Q: What does r²SCAN+rVV10 give for GeH₄ on TiN(111) with surface NH groups at full coverage in the next nitrogen lattice positions (coverage 1.08 per nm², intact) (remark: an idealized termination)?
A: The nearest nonbonded approach of adsorbate Ge to surface H is 2.99 angstrom and the largest Ge-H bond length change, adsorbed minus free molecule is 0.003 angstrom.